{"formula": "spinel MgGa2O4", "sg": "Fd-3m", "xc": "HSE06", "conduction-band DOS effective mass from HSE06 [m0]": 0.31, "Nv*K* (electrons, HSE06)": 1, "effective mass m* of electrons along the axis of smallest mass from the HSE06 hybrid functional [m0]": 0.31, "maximum eigenvalue of the electron effective mass tensor at the HSE06 level [m0]": 0.31, "min[E_CB2(k) − E_CB1(k)] for k near the CBM (HSE06) [eV]": 2.88, "assured electron Fermi-surface complexity factor Nv*K* at the HSE06 level": 1}
{"formula": "LiBiSe2", "sg": "R-3m, #166", "xc": "HSE06 with spin-orbit coupling where it matters, at 300 K", "conduction-band DOS effective mass from HSE06 [m0]": 0.26}
{"formula": "rock-salt calcium monotelluride", "xc": "HSE06 with spin-orbit coupling where it matters, at 300 K", "conduction-band DOS effective mass from HSE06 [m0]": 0.91}
{"formula": "InGe3Te", "sg": "R-3m, #166", "case": "carriers: both", "xc": "HSE06 with spin-orbit coupling where it matters, at 300 K", "conduction-band DOS effective mass from HSE06 [m0]": 0.13, "density of states effective mass of holes calculated with the HSE06 hybrid functional [m0]": 0.51}
{"formula": "magnesium thioindate", "sg": "Fd-3m, #227", "case": "carriers: electrons", "xc": "HSE06 with spin-orbit coupling where it matters, at 300 K", "conduction-band DOS effective mass from HSE06 [m0]": 0.69}
{"formula": "Li4YZnP3", "sg": "R3m, #160", "xc": "HSE06 with spin-orbit coupling where it matters, at 300 K", "conduction-band DOS effective mass from HSE06 [m0]": 1.39}
{"formula": "HfSn2S4", "sg": "Pnma, #62", "case": "carriers: electrons", "xc": "HSE06 with spin-orbit coupling where it matters, at 300 K", "conduction-band DOS effective mass from HSE06 [m0]": 2.49}
{"formula": "GaAlGeSiAs2", "sg": "P3m1", "xc": "HSE06 with spin-orbit coupling where it matters, at 300 K", "conduction-band DOS effective mass from HSE06 [m0]": 1.75}
{"formula": "InSI", "sg": "R3m", "xc": "HSE06 with spin-orbit coupling where it matters, at 300 K", "conduction-band DOS effective mass from HSE06 [m0]": 0.90}
{"formula": "GaAlSi2As2", "sg": "P3m1", "xc": "HSE06 with spin-orbit coupling where it matters, at 300 K", "conduction-band DOS effective mass from HSE06 [m0]": 2.19}
{"formula": "potassium tantalum oxide", "sg": "Pm-3m, #221", "case": "carriers: electrons", "xc": "HSE06 with spin-orbit coupling where it matters, at 300 K", "conduction-band DOS effective mass from HSE06 [m0]": 0.78}
{"formula": "Zn2PdO3", "sg": "Immm, #71", "case": "carriers: electrons", "xc": "HSE06 with spin-orbit coupling where it matters, at 300 K", "conduction-band DOS effective mass from HSE06 [m0]": 0.84}
{"formula": "InSiPS", "sg": "P6_3mc, #186", "xc": "HSE06 with spin-orbit coupling where it matters, at 300 K", "conduction-band DOS effective mass from HSE06 [m0]": 2.31}
{"formula": "Cd2GaF7", "sg": "Pnma, #62", "case": "carriers: electrons", "xc": "HSE06 with spin-orbit coupling where it matters, at 300 K", "conduction-band DOS effective mass from HSE06 [m0]": 0.45}
{"formula": "Li2SiP2", "sg": "Fdd2, #43", "case": "carriers: both", "xc": "HSE06 with spin-orbit coupling where it matters, at 300 K", "conduction-band DOS effective mass from HSE06 [m0]": 0.44, "density of states effective mass of holes calculated with the HSE06 hybrid functional [m0]": 0.74}
{"formula": "Ge6As2P6Se3", "sg": "P31m, #157", "case": "carriers: electrons", "xc": "HSE06 with spin-orbit coupling where it matters, at 300 K", "conduction-band DOS effective mass from HSE06 [m0]": 1.58}
{"formula": "zinc tin diphosphide", "sg": "P-4m2, #115", "xc": "HSE06 with spin-orbit coupling where it matters, at 300 K", "conduction-band DOS effective mass from HSE06 [m0]": 0.31}
{"formula": "Ba3AlSb3", "sg": "Cmce, #64", "xc": "HSE06 with spin-orbit coupling where it matters, at 300 K", "conduction-band DOS effective mass from HSE06 [m0]": 0.56}
{"formula": "LuCuZn2Te4", "sg": "R3m, #160", "xc": "HSE06 with spin-orbit coupling where it matters, at 300 K", "conduction-band DOS effective mass from HSE06 [m0]": 1.63}
{"formula": "CoSbSe", "sg": "P2_13, #198", "case": "carriers: both", "xc": "HSE06 with spin-orbit coupling where it matters, at 300 K", "conduction-band DOS effective mass from HSE06 [m0]": 3.03, "density of states effective mass of holes calculated with the HSE06 hybrid functional [m0]": 1.26}
{"formula": "GeOsS", "sg": "Pmn21", "xc": "HSE06 with spin-orbit coupling where it matters, at 300 K", "conduction-band DOS effective mass from HSE06 [m0]": 0.82}
{"formula": "ZnWN2", "sg": "R3m, #160", "xc": "HSE06 with spin-orbit coupling where it matters, at 300 K", "conduction-band DOS effective mass from HSE06 [m0]": 1.03}
{"formula": "indium sesquiselenide", "sg": "Cmc2_1, #36", "case": "carriers: both", "xc": "HSE06 with spin-orbit coupling where it matters, at 300 K", "conduction-band DOS effective mass from HSE06 [m0]": 0.27, "density of states effective mass of holes calculated with the HSE06 hybrid functional [m0]": 2.47}
{"formula": "ordered Mg0.25Cd0.25Zn0.5Te", "sg": "Pm, #6", "case": "carriers: both", "xc": "HSE06 with spin-orbit coupling where it matters, at 300 K", "conduction-band DOS effective mass from HSE06 [m0]": 0.14, "density of states effective mass of holes calculated with the HSE06 hybrid functional [m0]": 0.48}